First-principles data

formula, space group, system, theory, remark, ¹⁷⁷Hf Fermi contact hyperfine interaction [MHz], ¹⁷⁷Hf anisotropic hyperfine parameter b (A∥ = a + 2b) [MHz]
monoclinic HfO2, P21/c, "Sr on Hf's site next to Ta on Hf's site, charge -2, spin 1/2, about C1 symmetry, nucleus: Hf with 7 O at 2.04 to 2.25 Å, 3.54 Å from the atom with the most spin", r2SCAN on HSE06 geometries, hardly checked against measurements for such a metal; the isotropic part lacks core polarization, 4.97, -0.23